crystal	system	method	remark	log10 uptake rate on Cu(111) minus log10 uptake rate on Ta2O5 at 150 °C	log10 uptake rate on Cu(111) minus log10 uptake rate on Ta2O5 at 250 °C	log10 uptake rate on Cu(111) minus log10 uptake rate on Ta2O5 at 350 °C
clean copper (111) versus OH-terminated amorphous Ta2O5 (4.7 OH/nm²)	initial uptake of tetrakis(ethylmethylamido)hafnium with no inhibitor, gas-phase precursor at a pressure of 10 Pa	transition-state theory on optB88-vdW//r2SCAN+rVV10 (no better than guessing on published processes)	r2SCAN+rVV10 missed its lab check on sticking probabilities; first steps on ideal surfaces, not a film's selectivity; one patch of a glass that a learned potential made; the slab has a lower form; this approach missed its lab check on selectivity; uptake on Cu(111) may be too high; uptake on Ta2O5 may be too high	0.0	0.0	-0.3